Computed values

Task: estimate the LAK result for Au5Sr [P6/mmm] (r2SCAN structure).
Answer: product ρλ of resistivity and mean free path (constant mean free path, along a) 16.4 ×10⁻¹⁶ Ω m², product ρλ of resistivity and mean free path (constant mean free path, along c) 8.36 ×10⁻¹⁶ Ω m² and product ρλ of resistivity and mean free path (constant mean free path, from the conductivity's mean over directions) 12.4 ×10⁻¹⁶ Ω m²

Task: estimate the HSE06 result for TaNiB [Cmcm] (r2SCAN structure, axes c < a < b).
Answer: product ρλ of resistivity and mean free path (constant mean free path, along a) 13.7 ×10⁻¹⁶ Ω m², product ρλ of resistivity and mean free path (constant mean free path, along b) 41.4 ×10⁻¹⁶ Ω m², product ρλ of resistivity and mean free path (constant mean free path, along c) 16.4 ×10⁻¹⁶ Ω m² and product ρλ of resistivity and mean free path (constant mean free path, from the conductivity's mean over directions) 18.9 ×10⁻¹⁶ Ω m²

Q: What does PBEsol give for Sn3GaHf5 [P63/mcm] (r2SCAN structure)?
A: The product ρλ of resistivity and mean free path (constant mean free path, along a) is 31.7 ×10⁻¹⁶ Ω m², the product ρλ of resistivity and mean free path (constant mean free path, along c) is 12.1 ×10⁻¹⁶ Ω m² and the product ρλ of resistivity and mean free path (constant mean free path, from the conductivity's mean over directions) is 20.6 ×10⁻¹⁶ Ω m².

Task: estimate the PBEsol result for Cu2YSi2 [I4/mmm] (remark: not checked against measurements).
Answer: product ρλ of resistivity and mean free path (constant mean free path, along a) 16.6 ×10⁻¹⁶ Ω m², product ρλ of resistivity and mean free path (constant mean free path, along c) 13.5 ×10⁻¹⁶ Ω m² and product ρλ of resistivity and mean free path (constant mean free path, averaged over directions) 15.4 ×10⁻¹⁶ Ω m²